Simulation summary

hexagonal CoPd2Cu (space group P-6m2) | r²SCAN | formation enthalpy 0.03 eV atom⁻¹
PdP3 (space group Im-3) | r²SCAN | formation enthalpy -0.29 eV atom⁻¹
orthorhombic GaSbS (space group Pnma) | r2SCAN+rVV10 | formation enthalpy -0.49 eV atom⁻¹
Be2Ge3O8 (space group Pmn21) | r²SCAN | formation enthalpy -2.13 eV atom⁻¹
monoclinic TaIr2B2 (space group Cc) | r²SCAN | formation enthalpy -0.54 eV atom⁻¹
triclinic Ca6La6ScGa6Al6Hf6SbO48 (space group P1) | r²SCAN | formation enthalpy -3.27 eV atom⁻¹
orthorhombic Al2TiO5 (space group Pbam) | HSE | formation enthalpy -3.08 eV atom⁻¹; vs observed: Al2TiO5 (Cmcm): formation enthalpy = -2625.5 kJ/mol (298 K)
tetragonal Ac2MgCd3Al4 (space group P-4m2) | GGA-PBEsol | formation enthalpy -0.32 eV atom⁻¹